According to r²SCAN, monoclinic lutetium orthoaluminate (P2_1/m) has a lowest optical phonon at the zone centre (negative if imaginary) of 81.00 cm⁻¹.
At the PET-OMat-S (machine-learned potential) level, HfIr2Ga (I4/mmm) (-2.4% biaxial strain in the (001) plane) shows a lowest optical phonon at the zone centre (negative if imaginary) of 115.6 cm⁻¹.
At the r²SCAN level, BaMgSe2 (Cmcm) shows a lowest optical phonon at the zone centre (negative if imaginary) of -33.53 cm⁻¹.
According to HSE06, tetragonal Ta3Cr (P4/mmm) has a lowest optical phonon at the zone centre (negative if imaginary) of 91.42 cm⁻¹.
According to rVV10, 2H-molybdenum(IV) telluride (P6_3/mmc) has a lowest optical phonon at the zone centre (negative if imaginary) of 23.42 cm⁻¹.
According to PBEsol, ZrO2 (P42/nmc) has a lowest optical phonon at the zone centre (negative if imaginary) of 117.5 cm⁻¹, a mean lattice thermal conductivity at 300 K of 5.486 W/(m K), a lattice thermal conductivity across the c axis at 300 K of 6.122 W/(m K), a lattice thermal conductivity along the c axis at 300 K of 4.215 W/(m K) and a mean lattice thermal conductivity at 300 K with a single isotope of each element of 5.506 W/(m K). In experiments on ZrO2 (P42/nmc), the thermal conductivity is 2.5 W/(m K) (tetragonal, ceramic, 293 K, Y2O3-stabilised (Y-TZP)), the thermal conductivity is 3 W/(m K) (tetragonal (Y-TZP), ceramic, yttria-stabilised) and the thermal conductivity is 2.3 W/(m K) (TZP ceramic).
According to PBEsol, AuPbBi (P3m1) has a lowest optical phonon at the zone centre (negative if imaginary) of 72.11 cm⁻¹.
At the HISS level, tetragonal ScNb2Si (P4/mmm) (on the lattice of ScNb2Al) shows a lowest optical phonon at the zone centre (negative if imaginary) of 154.6 cm⁻¹.
According to PBEsol, rhombohedral Al5P3Sb2 (R3m) (on the lattice of Ga5P3Sb2) has a lowest optical phonon at the zone centre (negative if imaginary) of 37.10 cm⁻¹.
At the PBEsol level, rhombohedral TiCrC2 (R3m) shows a lowest optical phonon at the zone centre (negative if imaginary) of 274.9 cm⁻¹.
According to r²SCAN, rhombohedral Hf2PtNiGe2 (R3m) has a lowest optical phonon at the zone centre (negative if imaginary) of 87.97 cm⁻¹.
According to r²SCAN, Ba4ZnCuO6 (C2/m) has a lowest optical phonon at the zone centre (negative if imaginary) of 56.82 cm⁻¹.
At the r²SCAN level, orthorhombic SrMg2Ti2O7 (Imm2) (at 4 GPa) shows a lowest optical phonon at the zone centre (negative if imaginary) of -119.4 cm⁻¹, a mean electronic relative permittivity of 4.678 and a long-wavelength refractive index (mean over directions) of 2.163.
At the PBEsol level, orthorhombic LuAl2GaN4 (Pmm2) shows a lowest optical phonon at the zone centre (negative if imaginary) of 111.9 cm⁻¹, a mean electronic relative permittivity of 5.764 and a long-wavelength refractive index (mean over directions) of 2.401.
At the r²SCAN level, Y2PdAg (Fm-3m) shows a lowest optical phonon at the zone centre (negative if imaginary) of 55.37 cm⁻¹.
At the MACE-MPA-0 (machine-learned potential) level, hexagonal Au3InSb (P-6m2) shows a lowest optical phonon at the zone centre (negative if imaginary) of -32.48 cm⁻¹.
At the r²SCAN level, tetragonal V3Ni2 (I4/mmm) (+1% uniaxial strain along [001]) shows a lowest optical phonon at the zone centre (negative if imaginary) of 114.5 cm⁻¹.
According to MACE-MPA-0 (machine-learned potential), monoclinic Sr2IrCd (Cm) (+0.75% biaxial strain in the (001) plane) has a lowest optical phonon at the zone centre (negative if imaginary) of 66.26 cm⁻¹.
According to PET-MAD-S 1.6 (machine-learned potential), Mg2Zn3STe4 (R3m) has a lowest optical phonon at the zone centre (negative if imaginary) of 24.50 cm⁻¹.
According to LDA, cubic NiCuTe (F-43m) (at 15 GPa) has a lowest optical phonon at the zone centre (negative if imaginary) of 167.8 cm⁻¹.
At the PBEsol level, chalcopyrite zinc germanium diarsenide (I-42d) (+1.2% biaxial strain in the (001) plane) shows a lowest optical phonon at the zone centre (negative if imaginary) of 67.09 cm⁻¹.
At the r²SCAN level, orthorhombic LiGaSeS (I2_12_12_1) shows a lowest optical phonon at the zone centre (negative if imaginary) of 90.70 cm⁻¹.
According to HSE06, Nb2IrPt5 (I4/mmm) (-1% uniaxial strain along [100]) has a lowest optical phonon at the zone centre (negative if imaginary) of 59.95 cm⁻¹.
At the PBEsol level, InHHfF6 (P1) shows a lowest optical phonon at the zone centre (negative if imaginary) of 28.06 cm⁻¹, a mean electronic relative permittivity of 2.365 and a long-wavelength refractive index (mean over directions) of 1.538.
According to r²SCAN, MgNi3S4 (P-43m) (+4.5% shear strain between [001] and [110]) has a lowest optical phonon at the zone centre (negative if imaginary) of 96.74 cm⁻¹.
According to PBEsol, hexagonal YPd2Al (P6_3/mmc) (+2.25% shear strain between [11-20] and [1-100]) has a lowest optical phonon at the zone centre (negative if imaginary) of 75.50 cm⁻¹.
According to r²SCAN, cubic Mn3Ga (Fm-3m) has a lowest optical phonon at the zone centre (negative if imaginary) of 147.3 cm⁻¹.
At the PBEsol level, trigonal Lu2O2Te (P-3m1) (+1% biaxial strain in the (10-10) plane) shows a lowest optical phonon at the zone centre (negative if imaginary) of 95.92 cm⁻¹.
According to r²SCAN, BaIrH6 (R-3m) has a lowest optical phonon at the zone centre (negative if imaginary) of -2567 cm⁻¹.
At the PBEsol level, tetragonal Ga5P2Sb3 (I-4m2) (on the lattice of Al5P2Sb3) shows a lowest optical phonon at the zone centre (negative if imaginary) of 46.06 cm⁻¹.
According to PBEsol, RuTiAl (I4mm) has a lowest optical phonon at the zone centre (negative if imaginary) of 186.1 cm⁻¹.
At the r²SCAN level, orthorhombic In3RhGa2 (Immm) shows a lowest optical phonon at the zone centre (negative if imaginary) of 26.11 cm⁻¹.